Al2GaInSe6 in No. 146, +1.12% shear strain between [0001] and [1-100] by HSE06@PBE → calculated direct band gap 1.117 eV
NaPZn in No. 186, on the lattice of NaSnP by GGA-PBEsol → lowest optical-branch frequency at the BZ center (negative for an imaginary mode) -33.01 cm-1
AlGa2InO6 in No. 146, R3 order with 46% unlike pairs by MACE-MPA-0+D3(BJ) (machine-learned potential) → atomic volume 10 Å^3/atom
ordered MoS0.5Se1.5, 2D sheet, -1.5% uniaxial strain along a shortest lattice vector by HSE06@PBE (remark: doubtful) → VBM depth below vacuum 5.4 eV